Relaxed structures from a DFT study of a regular Al-O bond near the interface of orthorhombic HfO2(100) on amorphous Al2O3

They can include metastable forms and reference structures, such as a clean host or a free molecule. Learned potentials proposed many of the starting structures, and made any amorphous part.

A reaction's end (Al54H2Hf50O181), relaxed in r2SCAN:
287
Lattice="11.2608 0 0 0.0512 11.2991 0 0 0 24.4026" pbc="T T T"
O 7.087 3.956 0.04
O 6.175 1.59 0.091
O 3.612 8.161 0.112
O 7.475 8.696 0.127
O 4.495 10.74 0.097
O 1.385 3.415 0.161
O 4.668 4.474 0.231
O 8.584 6.112 0.153
O 10.053 10.062 0.367
O 8.954 2.184 0.504
O 11.084 6.467 0.528
O 1.821 10.964 0.537
Hf 6.406 11.058 0.939
Hf 1.897 1.673 1.127
Hf 8.826 4.248 1.136
Hf 4.127 6.376 1.053
Hf 11.057 8.342 1.213
Hf 1.065 5.072 1.415
Hf 9.842 0.625 1.547
Hf 5.516 3.031 1.456
Hf 7.515 7.198 1.5
Hf 3.247 9.7 1.461
O 3.762 1.798 1.817
O 8.151 10.896 1.97
O 10.598 4.024 2.072
O 1.541 8.546 2.066
O 5.9 6.141 2.22
O 9.426 7.901 2.402
O 0.434 1.141 2.491
O 7.298 3.398 2.547
O 2.805 5.62 2.519
O 5.094 10.169 2.46
O 6.048 1.197 2.677
O 3.858 7.957 2.716
O 1.631 3.376 2.758
O 8.338 5.645 2.771
O 10.56 10.216 2.831
O 0.399 6.343 3.128
O 7.09 8.498 3.124
O 2.659 10.865 3.147
O 9.374 1.743 3.229
O 4.878 3.91 3.232
Hf 4.339 0.629 3.707
Hf 8.787 9.619 3.687
Hf 11.11 2.88 3.764
Hf 6.576 5.103 3.843
Hf 2.116 7.394 3.772
Hf 7.527 1.823 4.064
Hf 3.061 4.062 4.102
Hf 9.846 6.335 4.061
Hf 5.311 8.61 4.081
Hf 0.812 10.847 4.094
O 3.155 1.991 4.619
O 0.939 8.801 4.645
O 7.682 11.046 4.62
O 9.948 4.297 4.653
O 5.415 6.559 4.692
O 0.14 1.279 5.12
O 2.396 5.806 5.12
O 9.171 8.072 5.073
O 4.665 10.353 5.106
O 6.899 3.522 5.173
O 5.766 1.286 5.335
O 8.046 5.801 5.349
O 1.292 3.528 5.369
O 3.533 8.082 5.357
O 10.313 10.321 5.398
O 8.776 2.003 5.833
O 11.053 6.534 5.814
O 6.567 8.806 5.816
O 2.058 11.032 5.846
O 4.297 4.264 5.85
Hf 1.934 1.776 6.38
Hf 8.697 4.061 6.388
Hf 4.193 6.33 6.388
Hf 10.954 8.589 6.373
Hf 6.472 10.85 6.365
Hf 9.929 0.598 6.708
Hf 5.463 2.846 6.726
Hf 0.952 5.111 6.705
Hf 7.721 7.378 6.695
Hf 3.239 9.643 6.731
O 6.032 6.213 7.247
O 3.756 1.67 7.28
O 10.526 3.929 7.273
O 1.514 8.517 7.283
O 8.273 10.741 7.289
O 0.46 1.095 7.727
O 2.727 5.621 7.705
O 9.491 7.909 7.745
O 7.237 3.38 7.752
O 5.038 10.137 7.777
O 8.404 5.624 7.94
O 6.115 1.114 7.989
O 1.607 3.35 8.005
O 3.871 7.897 7.978
O 10.609 10.14 7.998
O 0.376 6.238 8.422
O 9.366 1.717 8.481
O 4.887 3.93 8.481
O 7.149 8.436 8.461
O 2.683 10.729 8.5
Hf 4.368 0.546 9.017
Hf 11.063 2.828 9.008
Hf 6.584 5.122 8.983
Hf 2.095 7.34 8.986
Hf 8.816 9.656 9.048
Hf 3.082 3.975 9.336
Hf 9.827 6.362 9.31
Hf 0.815 10.763 9.286
Hf 7.554 1.81 9.388
Hf 5.356 8.512 9.386
O 5.314 6.468 9.82
O 3.18 1.927 9.904
O 10.005 4.321 9.935
O 0.927 8.762 9.904
O 7.654 11.075 9.928
O 2.398 5.69 10.23
O 0.155 1.181 10.311
O 6.924 3.549 10.339
O 9.237 8.082 10.412
O 8.006 5.84 10.496
O 4.706 10.277 10.483
O 1.299 3.423 10.649
O 3.483 8.007 10.641
O 10.255 10.372 10.601
O 5.696 1.306 10.667
O 6.713 8.825 11.003
O 8.772 1.964 11.142
O 11.086 6.598 11.053
O 4.293 4.216 11.213
O 2.083 10.866 11.175
Hf 1.872 1.54 11.492
Hf 8.561 4.095 11.588
Hf 4.042 6.245 11.627
Hf 11.006 8.713 11.631
Hf 6.484 10.799 11.669
Hf 0.769 5.014 11.786
Hf 7.827 7.368 11.933
Hf 9.978 0.618 12.142
Hf 3.373 9.497 12.088
Hf 5.325 2.726 12.159
O 5.868 6.767 12.325
O 10.389 3.875 12.476
O 8.389 10.619 12.646
O 3.391 1.981 12.723
O 2.242 5.961 12.709
O 1.481 8.526 12.779
O 0.446 1.583 12.943
O 7.085 3.365 12.939
H 10.359 5.887 12.926
O 8.315 5.647 13.044
O 5.202 9.737 13.146
O 11.042 10.321 13.097
O 6.076 0.91 13.162
O 9.688 8.048 13.164
H 10.927 5.935 13.404
O 3.798 7.657 13.403
O 1.319 3.921 13.833
O 7.375 8.204 13.808
O 9.402 1.909 13.907
Al 10.94 2.933 13.908
Al 5.603 7.777 13.862
O 2.884 10.463 13.855
Al 8.658 9.483 14.035
Al 2.864 2.955 14.111
O 4.411 3.812 14.07
Al 2.113 7.154 14.091
Al 1.21 9.946 14.157
Al 7.913 2.724 14.336
Al 7.683 5.743 14.703
Al 6.384 0.35 14.793
O 5.937 6.073 14.786
O 0.406 6.482 14.866
Al 10.182 7.409 14.854
Al 4.189 9.944 14.998
Al 4.502 5.139 15.189
O 7.762 10.526 15.22
O 2.797 5.777 15.349
O 1.684 8.51 15.259
O 8.084 4.142 15.385
O 10.01 9.1 15.427
O 6.966 1.832 15.466
O 2.291 2.274 15.542
Al 1.012 4.906 15.46
O 5.238 8.509 15.463
O 10.772 3.85 15.551
O 0.803 11.03 15.601
O 8.881 6.606 15.727
O 5.004 0.024 15.768
Al 1.673 1.01 16.478
O 3.244 9.971 16.539
Al 9.348 3.991 16.637
Al 11.022 10.017 16.579
O 4.467 4.848 16.942
Al 2.243 8.651 16.943
Al 8.214 10.279 16.915
Al 6.101 8.136 16.968
Al 7.307 1.989 17.161
O 9.053 2.336 17.256
O 1.223 5.136 17.273
O 7.842 8.616 17.303
O 6.629 6.456 17.421
O 9.797 10.904 17.441
Al 2.959 5.641 17.471
Al 4.357 11.024 17.467
O 7.278 0.3 17.721
O 0.484 1.438 17.735
Al 8.529 6.877 17.658
O 3.11 7.371 17.74
O 2.828 0.756 17.811
O 0.745 9.183 17.793
O 6.441 3.204 17.924
Al 5.951 4.85 17.901
O 5.348 9.419 17.891
O 8.955 5.072 17.976
Al 10.086 1.233 18.202
O 10.316 7.144 18.218
Al 0.247 5.844 18.581
O 5.054 0.301 19.003
Al 1.669 1.138 19.144
O 3.142 5.369 19.301
Al 0.056 8.335 19.273
Al 6.896 0.117 19.442
O 1.233 7.006 19.469
Al 4.992 9.242 19.575
O 1.678 2.881 19.734
O 5.852 4.956 19.661
O 7.967 6.817 19.702
Al 3.07 7.25 19.743
O 10.156 2.136 19.762
O 10.815 4.757 19.779
O 3.212 9.21 19.805
Al 9.01 5.146 19.949
O 4.984 7.502 19.851
O 0.546 11.187 19.943
O 8.745 0.191 20.008
O 9.797 8.896 20.111
Al 3.058 3.906 20.233
O 4.443 2.853 20.3
O 8.094 3.708 20.313
Al 6.29 6.476 20.326
O 6.421 9.992 20.339
Al 4.454 1.106 20.436
O 6.778 1.633 20.358
Al 0.087 3.221 20.404
Al 6.256 3.389 20.442
O 2.768 0.587 20.487
Al 8.567 1.984 20.629
Al 10.232 10.58 20.639
Al 2.058 10.246 20.723
O 0.826 8.945 20.954
Al 8.879 7.7 21.129
O 9.276 5.995 21.565
O 3.031 7.18 21.788
O 2.529 4.306 21.929
O 5.001 0.326 21.959
O 7.72 8.71 22.037
O 0.221 2.769 22.108
O 6.394 6.259 22.063
Al 6.323 10.281 22.088
O 6.187 3.522 22.26
O 8.704 2.07 22.397
O 0.471 6.345 22.427
Al 0.29 8.103 22.389
O 2.772 10.101 22.404
O 10.277 10.572 22.391
O 5.279 8.893 22.541
Al 2.134 5.907 22.634
Al 3.58 8.553 22.791
Al 1.797 2.995 22.9
O 9.84 7.992 22.887
Al 3.65 0.167 23.104
Al 6.56 7.776 23.103
Al 10.021 6.004 23.285
O 2.735 1.621 23.398
Al 7.239 2.489 23.36
Al 10.15 2.479 23.41
Al 6.02 4.978 23.384
Al 8.824 9.58 23.39
O 7.421 10.867 23.38
O 10.003 4.23 23.772
O 0.833 8.92 23.818
Al 0.281 10.668 23.793
O 11.127 1.123 24.222
O 5.884 6.677 24.317
O 2.417 5.84 24.361

A reaction's end (Al54H2Hf50O181), relaxed in r2SCAN:
287
Lattice="11.2608 0 0 0.0512 11.2991 0 0 0 24.4026" pbc="T T T"
O 7.088 3.949 0.029
O 6.174 1.581 0.092
O 3.604 8.153 0.113
O 7.457 8.696 0.127
O 4.495 10.73 0.093
O 1.383 3.403 0.173
O 4.666 4.467 0.235
O 8.582 6.105 0.156
O 10.048 10.045 0.365
O 8.959 2.176 0.507
O 11.084 6.457 0.529
O 1.822 10.951 0.532
Hf 6.412 11.049 0.933
Hf 1.911 1.661 1.13
Hf 8.829 4.24 1.136
Hf 4.131 6.372 1.053
Hf 11.067 8.33 1.213
Hf 1.071 5.069 1.421
Hf 9.851 0.62 1.545
Hf 5.527 3.03 1.458
Hf 7.521 7.197 1.497
Hf 3.257 9.697 1.465
O 3.775 1.799 1.818
O 8.157 10.896 1.964
O 10.604 4.025 2.069
O 1.553 8.545 2.062
O 5.911 6.139 2.217
O 9.436 7.902 2.402
O 0.445 1.143 2.487
O 7.311 3.402 2.543
O 2.817 5.623 2.521
O 5.108 10.173 2.457
O 6.063 1.202 2.681
O 3.875 7.962 2.715
O 1.643 3.382 2.766
O 8.351 5.648 2.775
O 10.572 10.22 2.83
O 0.415 6.352 3.125
O 7.107 8.503 3.121
O 2.674 10.878 3.139
O 9.391 1.747 3.224
O 4.896 3.915 3.232
Hf 4.356 0.64 3.708
Hf 8.801 9.625 3.684
Hf 11.125 2.887 3.762
Hf 6.593 5.112 3.845
Hf 2.135 7.402 3.773
Hf 7.548 1.835 4.063
Hf 3.08 4.075 4.104
Hf 9.863 6.348 4.061
Hf 5.331 8.625 4.08
Hf 0.827 10.859 4.092
O 3.18 2.006 4.617
O 0.965 8.816 4.639
O 7.71 11.061 4.616
O 9.976 4.311 4.651
O 5.445 6.578 4.684
O 0.167 1.296 5.117
O 2.424 5.822 5.12
O 9.199 8.089 5.073
O 4.692 10.37 5.104
O 6.93 3.537 5.17
O 5.796 1.302 5.341
O 1.319 3.544 5.377
O 8.08 5.818 5.353
O 3.562 8.098 5.351
O 10.344 10.339 5.4
O 8.81 2.024 5.827
O 4.333 4.285 5.841
O 11.082 6.551 5.811
O 6.599 8.826 5.814
O 2.089 11.052 5.836
Hf 1.963 1.795 6.381
Hf 8.736 4.079 6.385
Hf 4.24 6.35 6.387
Hf 10.987 8.607 6.374
Hf 6.513 10.871 6.366
Hf 9.967 0.623 6.707
Hf 5.5 2.873 6.726
Hf 0.988 5.136 6.707
Hf 7.762 7.402 6.698
Hf 3.277 9.669 6.72
O 6.084 6.229 7.232
O 3.789 1.706 7.274
O 10.558 3.961 7.278
O 1.554 8.541 7.272
O 8.311 10.773 7.29
O 0.496 1.12 7.724
O 7.279 3.405 7.747
O 2.77 5.646 7.7
O 9.535 7.93 7.747
O 5.077 10.175 7.771
O 6.156 1.152 8.003
O 1.634 3.383 8.015
O 8.451 5.651 7.955
O 3.925 7.925 7.961
O 10.649 10.166 7.992
O 0.423 6.263 8.431
O 9.405 1.749 8.477
O 4.93 3.969 8.47
O 7.203 8.486 8.454
O 2.726 10.757 8.486
Hf 4.403 0.599 9.011
Hf 11.09 2.869 9.02
Hf 6.656 5.131 8.983
Hf 2.149 7.379 8.975
Hf 8.866 9.687 9.045
Hf 3.117 4.019 9.325
Hf 9.884 6.37 9.329
Hf 0.858 10.787 9.28
Hf 7.607 1.856 9.402
Hf 5.407 8.585 9.362
O 5.421 6.525 9.78
O 3.206 1.974 9.894
O 10.017 4.33 9.949
O 0.961 8.777 9.89
O 7.719 11.122 9.945
O 2.459 5.746 10.22
O 0.189 1.211 10.292
O 7.018 3.591 10.342
O 9.289 8.103 10.407
O 8.067 5.871 10.535
O 4.766 10.342 10.455
O 3.576 8.066 10.606
O 10.311 10.382 10.597
O 5.733 1.363 10.683
O 1.329 3.487 10.688
O 6.728 8.861 11.023
O 11.12 6.585 11.102
O 2.128 10.925 11.139
O 8.864 2.036 11.158
O 4.399 4.242 11.152
Hf 1.891 1.597 11.472
Hf 4.214 6.285 11.526
Hf 8.641 4.169 11.645
Hf 11.048 8.699 11.628
Hf 6.521 10.86 11.676
Hf 0.924 5.103 11.889
Hf 7.892 7.41 11.948
Hf 3.43 9.586 12.046
Hf 10.013 0.628 12.114
Hf 5.346 2.774 12.181
O 5.967 6.73 12.354
O 10.469 4.135 12.618
O 1.611 8.543 12.639
O 8.429 10.66 12.633
O 3.411 1.987 12.716
O 2.639 5.793 12.703
O 0.437 1.641 12.912
O 7.091 3.48 12.959
O 8.353 5.719 13.126
O 11.077 10.287 13.081
O 6.221 1.024 13.172
H 0.662 6.556 13.246
O 9.68 8.046 13.161
O 5.203 9.973 13.16
O 3.91 7.779 13.357
O 9.392 1.939 13.839
O 7.354 8.295 13.77
O 2.853 10.441 13.847
Al 10.929 2.961 13.919
O 1.343 3.932 13.919
Al 2.276 7.152 13.876
Al 5.665 7.685 13.911
Al 8.627 9.55 14.029
Al 2.858 2.89 14.149
O 4.404 3.741 14.141
Al 1.211 9.874 14.137
H 0.254 6.321 14.15
Al 7.864 2.652 14.304
Al 7.592 5.597 14.718
Al 6.319 0.35 14.794
O 5.857 6.012 14.799
Al 9.841 7.366 14.883
Al 4.2 9.924 14.937
O 1.552 8.316 15.132
Al 4.378 5.122 15.188
O 11.104 6.192 15.151
O 7.711 10.548 15.22
O 2.673 5.814 15.308
O 8.121 4.054 15.39
O 5.269 8.502 15.447
O 9.86 9.068 15.44
O 6.92 1.822 15.488
O 2.263 2.148 15.537
Al 0.941 4.803 15.556
O 0.746 10.922 15.589
O 10.796 3.628 15.656
O 4.941 0.008 15.773
O 8.545 6.646 15.789
O 3.182 9.859 16.434
Al 1.576 0.923 16.475
Al 10.929 9.952 16.562
Al 9.337 3.869 16.684
Al 2.159 8.547 16.827
O 4.35 4.82 16.941
Al 8.143 10.241 16.912
Al 6.034 8.106 16.997
Al 7.231 1.958 17.184
O 1.192 5.079 17.329
O 8.972 2.26 17.353
O 7.745 8.605 17.378
O 9.731 10.839 17.444
Al 4.262 10.932 17.444
Al 2.893 5.623 17.548
O 6.496 6.428 17.495
O 7.191 0.257 17.71
O 0.398 1.372 17.74
Al 8.417 6.834 17.696
O 3.045 7.35 17.735
O 0.688 9.098 17.725
O 2.725 0.62 17.806
O 6.348 3.179 17.929
Al 5.832 4.814 17.922
O 5.233 9.374 17.889
O 8.93 5.025 17.969
O 10.236 7.115 18.225
Al 10.006 1.134 18.288
Al 0.169 5.824 18.588
O 4.974 0.239 19.005
Al 1.596 1.101 19.133
Al 11.262 8.311 19.246
O 3.107 5.364 19.345
Al 6.836 0.093 19.424
O 1.176 6.983 19.462
Al 4.943 9.239 19.588
O 1.649 2.861 19.714
O 5.776 4.919 19.685
O 7.92 6.772 19.701
O 10.146 2.128 19.803
O 10.774 4.74 19.801
Al 3.015 7.256 19.762
O 3.165 9.193 19.827
O 8.752 0.195 19.924
O 4.935 7.495 19.867
O 0.487 11.141 19.92
Al 8.97 5.115 19.954
O 9.749 8.87 20.105
Al 3.027 3.878 20.244
O 4.401 2.809 20.299
O 8.042 3.686 20.306
Al 6.233 6.449 20.318
O 6.402 9.967 20.332
Al 4.379 1.063 20.427
O 6.756 1.598 20.351
Al 0.074 3.213 20.418
Al 6.21 3.351 20.443
O 2.691 0.572 20.494
Al 8.542 1.976 20.623
Al 10.191 10.543 20.636
Al 2.007 10.223 20.727
O 0.778 8.923 20.947
Al 8.844 7.672 21.128
O 9.238 5.971 21.569
O 2.984 7.175 21.793
O 4.958 0.298 21.942
O 2.51 4.286 21.936
O 7.694 8.69 22.036
O 0.216 2.755 22.119
O 6.359 6.244 22.057
Al 6.293 10.267 22.081
O 6.155 3.498 22.261
O 8.684 2.054 22.393
O 0.447 6.315 22.427
Al 0.267 8.074 22.384
O 2.734 10.089 22.408
O 10.238 10.558 22.386
O 5.249 8.879 22.534
Al 2.112 5.887 22.639
Al 3.548 8.543 22.794
Al 1.785 2.979 22.914
O 9.819 7.973 22.878
Al 3.624 0.146 23.11
Al 6.533 7.764 23.096
Al 10.003 5.987 23.281
O 2.732 1.612 23.406
Al 7.221 2.48 23.352
Al 10.136 2.462 23.408
Al 6.007 4.964 23.38
Al 8.807 9.564 23.387
O 7.4 10.856 23.363
O 9.991 4.215 23.766
O 0.818 8.902 23.805
Al 0.267 10.65 23.785
O 11.12 1.103 24.212
O 5.883 6.666 24.317
O 2.416 5.831 24.362

A reaction's end (Al54H2Hf50O181), relaxed in r2SCAN:
287
Lattice="11.2608 0 0 0.0512 11.2991 0 0 0 24.4026" pbc="T T T"
O 7.088 3.937 0.024
O 6.181 1.57 0.098
O 3.601 8.146 0.12
O 7.437 8.704 0.14
O 4.491 10.724 0.097
O 1.373 3.394 0.175
O 4.667 4.461 0.243
O 8.578 6.101 0.163
O 10.044 10.038 0.367
O 8.967 2.175 0.516
O 11.083 6.448 0.537
O 1.823 10.944 0.532
Hf 6.419 11.032 0.924
Hf 1.916 1.655 1.129
Hf 8.828 4.239 1.135
Hf 4.134 6.366 1.055
Hf 11.069 8.322 1.209
Hf 1.074 5.067 1.422
Hf 9.855 0.619 1.544
Hf 5.536 3.024 1.461
Hf 7.52 7.199 1.501
Hf 3.26 9.695 1.469
O 3.779 1.802 1.821
O 8.159 10.899 1.966
O 10.603 4.03 2.072
O 1.555 8.545 2.061
O 5.91 6.148 2.226
O 9.438 7.906 2.404
O 0.449 1.15 2.487
O 7.317 3.408 2.547
O 2.821 5.629 2.526
O 5.113 10.177 2.462
O 6.069 1.21 2.691
O 3.88 7.968 2.725
O 1.647 3.39 2.772
O 8.353 5.654 2.787
O 10.578 10.228 2.832
O 0.42 6.358 3.131
O 7.113 8.509 3.128
O 2.68 10.887 3.139
O 9.397 1.75 3.23
O 4.904 3.922 3.235
Hf 4.362 0.652 3.707
Hf 8.805 9.635 3.682
Hf 11.127 2.899 3.761
Hf 2.138 7.412 3.775
Hf 6.598 5.122 3.851
Hf 7.554 1.848 4.065
Hf 3.087 4.089 4.104
Hf 9.867 6.362 4.063
Hf 5.338 8.64 4.083
Hf 0.832 10.875 4.089
O 3.191 2.021 4.618
O 0.977 8.835 4.637
O 7.718 11.075 4.62
O 9.983 4.325 4.657
O 5.463 6.595 4.695
O 0.18 1.314 5.12
O 2.438 5.838 5.127
O 9.209 8.105 5.073
O 4.704 10.389 5.111
O 6.942 3.554 5.18
O 5.809 1.321 5.354
O 1.329 3.564 5.383
O 8.094 5.836 5.374
O 3.576 8.116 5.359
O 10.354 10.36 5.399
O 8.824 2.049 5.832
O 4.345 4.305 5.845
O 11.096 6.571 5.812
O 6.608 8.847 5.825
O 2.1 11.073 5.839
Hf 1.98 1.817 6.38
Hf 8.751 4.098 6.392
Hf 4.259 6.37 6.392
Hf 11.001 8.626 6.368
Hf 6.528 10.893 6.369
Hf 9.989 0.65 6.702
Hf 5.514 2.899 6.733
Hf 1.005 5.161 6.707
Hf 7.769 7.424 6.711
Hf 3.291 9.694 6.718
O 6.098 6.248 7.248
O 3.804 1.736 7.276
O 10.569 3.998 7.288
O 1.575 8.561 7.262
O 8.329 10.809 7.288
O 0.515 1.151 7.726
O 2.786 5.675 7.709
O 9.548 7.957 7.737
O 7.297 3.432 7.763
O 5.09 10.212 7.782
O 6.169 1.186 8.02
O 1.648 3.417 8.019
O 8.453 5.685 7.996
O 3.95 7.955 7.97
O 10.679 10.194 7.978
O 0.443 6.293 8.437
O 9.426 1.776 8.481
O 4.945 4.008 8.479
O 7.216 8.536 8.47
O 2.746 10.786 8.494
Hf 4.413 0.643 9.022
Hf 11.112 2.9 9.025
Hf 6.67 5.152 9.008
Hf 2.167 7.418 8.973
Hf 8.9 9.719 9.027
Hf 3.121 4.069 9.329
Hf 9.91 6.385 9.341
Hf 0.876 10.824 9.276
Hf 7.629 1.896 9.4
Hf 5.416 8.655 9.359
O 5.49 6.599 9.796
O 3.215 2.018 9.885
O 10.022 4.344 9.949
O 0.982 8.814 9.871
O 7.74 11.155 9.946
O 2.496 5.807 10.234
O 0.212 1.244 10.293
O 7.037 3.615 10.37
O 9.291 8.124 10.363
O 4.798 10.406 10.484
O 8.112 5.869 10.619
O 3.608 8.141 10.608
O 10.324 10.412 10.576
O 5.744 1.415 10.71
O 1.361 3.537 10.704
O 4.441 4.303 11.127
O 11.154 6.615 11.115
O 6.698 8.913 11.085
O 8.881 2.077 11.164
O 2.153 10.957 11.153
Hf 1.907 1.646 11.471
Hf 4.268 6.361 11.511
Hf 11.069 8.726 11.606
Hf 8.711 4.17 11.678
Hf 6.581 10.95 11.681
Hf 0.984 5.175 11.947
Hf 7.883 7.466 11.92
Hf 10.036 0.644 12.129
Hf 3.473 9.665 12.064
Hf 5.375 2.882 12.171
O 6.037 6.637 12.401
O 10.527 4.163 12.613
O 1.638 8.548 12.636
O 8.456 10.678 12.642
O 3.466 1.992 12.683
O 2.77 5.774 12.711
O 0.448 1.667 12.91
O 7.096 3.701 13.011
O 9.633 8.127 13.015
O 11.118 10.309 13.045
O 6.498 1.224 13.173
O 8.581 5.866 13.324
O 3.985 7.855 13.304
O 5.277 10.277 13.277
H 0.737 6.431 13.426
O 9.378 1.97 13.796
Al 2.292 7.133 13.826
O 7.34 8.289 13.777
Al 10.93 2.982 13.925
O 2.855 10.402 13.882
O 1.38 3.913 13.961
Al 5.698 7.585 13.968
Al 8.623 9.538 14.037
Al 1.203 9.84 14.13
Al 7.734 2.503 14.216
Al 2.861 2.815 14.165
O 4.399 3.688 14.172
Al 9.594 7.113 14.592
Al 6.244 0.272 14.705
Al 7.525 5.419 14.704
O 5.817 5.944 14.819
Al 4.193 9.908 14.986
Al 4.327 5.078 15.203
O 1.562 8.265 15.151
O 7.678 10.521 15.205
O 2.67 5.843 15.294
O 9.81 8.908 15.338
O 2.24 1.929 15.441
O 8.038 3.901 15.395
O 11.073 6.405 15.365
H 0.436 7.184 15.372
O 6.846 1.727 15.497
Al 0.901 4.923 15.493
O 5.244 8.461 15.454
O 10.739 3.761 15.598
O 0.685 10.806 15.594
O 8.451 6.508 15.794
O 4.978 11.282 15.81
Al 1.544 0.794 16.474
O 3.151 9.85 16.461
Al 10.832 9.795 16.502
Al 9.28 3.834 16.662
Al 2.154 8.531 16.869
Al 8.075 10.211 16.901
O 4.307 4.762 16.953
Al 6.001 8.065 17.018
Al 7.207 1.921 17.16
O 8.961 2.209 17.33
O 1.187 5.074 17.3
O 7.715 8.558 17.352
O 9.694 10.758 17.398
O 6.436 6.391 17.521
Al 4.253 10.926 17.464
Al 2.877 5.594 17.578
Al 8.393 6.779 17.649
O 7.169 0.227 17.728
O 0.373 1.313 17.721
O 3.048 7.324 17.75
O 0.634 9.018 17.701
O 2.705 0.593 17.823
Al 5.803 4.765 17.93
O 5.213 9.351 17.896
O 6.333 3.13 17.955
O 8.878 4.974 17.969
Al 9.977 1.065 18.262
O 10.188 7.06 18.269
Al 0.151 5.79 18.573
O 4.955 0.207 19.032
Al 1.566 1.079 19.128
Al 11.227 8.265 19.25
Al 6.825 0.071 19.437
O 3.089 5.34 19.364
O 1.16 6.952 19.455
Al 4.926 9.223 19.597
O 1.632 2.84 19.706
O 5.746 4.884 19.694
O 7.885 6.745 19.707
O 10.137 2.089 19.782
O 10.755 4.708 19.787
Al 2.997 7.236 19.775
O 3.143 9.175 19.825
O 8.747 0.166 19.91
Al 8.95 5.097 19.935
O 4.911 7.479 19.884
O 0.47 11.104 19.911
O 9.727 8.848 20.113
O 4.384 2.779 20.307
O 8.032 3.664 20.314
Al 3.011 3.848 20.251
Al 6.206 6.419 20.313
O 6.393 9.941 20.341
Al 4.345 1.038 20.439
O 6.755 1.567 20.373
Al 0.051 3.184 20.404
Al 6.2 3.318 20.439
O 2.658 0.556 20.506
Al 8.54 1.955 20.616
Al 10.178 10.517 20.633
Al 1.983 10.201 20.726
O 0.761 8.892 20.946
Al 8.812 7.645 21.111
O 9.231 5.957 21.561
O 2.968 7.159 21.799
O 2.497 4.266 21.941
O 4.937 0.278 21.95
O 7.687 8.667 22.047
O 0.199 2.74 22.112
O 6.335 6.228 22.059
Al 6.275 10.254 22.085
O 6.139 3.481 22.26
O 8.679 2.037 22.393
O 0.436 6.298 22.435
Al 0.251 8.057 22.387
O 2.717 10.071 22.41
O 10.229 10.538 22.384
O 5.234 8.866 22.54
Al 2.1 5.868 22.642
Al 3.533 8.527 22.798
Al 1.765 2.962 22.913
O 9.809 7.953 22.9
Al 3.603 0.128 23.116
Al 6.519 7.75 23.095
Al 7.21 2.468 23.339
Al 9.99 5.978 23.273
O 2.721 1.601 23.409
Al 10.127 2.454 23.405
Al 6 4.949 23.377
Al 8.801 9.547 23.385
O 7.393 10.845 23.356
O 9.982 4.209 23.764
O 0.813 8.891 23.804
Al 0.259 10.639 23.781
O 11.116 1.091 24.206
O 5.886 6.655 24.323
O 2.417 5.821 24.364
